LuCu2InO4 (P-3m1) by PBE -> softest optical mode frequency at q = 0 (negative if unstable) 33.64 1/cm
SrCuOS (Pmmm) by SevenNet-0 (machine-learned potential) -> softest optical mode frequency at q = 0 (negative if unstable) -98.41 1/cm
NbMo3Se8 (Pmm2) by GFN1-xTB (tight binding) (remark: doubtful: it relaxed to a cell whose proportions differ from the given one's by over 8%) -> softest optical mode frequency at q = 0 (negative if unstable) 11.90 1/cm
1T-PtSe2, at 1 gigapascals by vdW-DF-cx -> softest optical mode frequency at q = 0 (negative if unstable) 170.5 1/cm
3R-MoSSe (R3m), (0001)-plane biaxial strain: -1% by GFN1-xTB (tight binding) (remark: doubtful: it relaxed to a cell whose proportions differ from the given one's by over 8%) -> softest optical mode frequency at q = 0 (negative if unstable) 170.8 1/cm
CdHgSTe (Pmm2) by PET-MAD-S 1.6 (machine-learned potential) -> softest optical mode frequency at q = 0 (negative if unstable) 15.62 1/cm
AlP (Pa-3) by PBEsol -> softest optical mode frequency at q = 0 (negative if unstable) 113.1 1/cm
Ba2GeVS6 (P-3m1) by PET-OMat-S (machine-learned potential) -> softest optical mode frequency at q = 0 (negative if unstable) -93.24 1/cm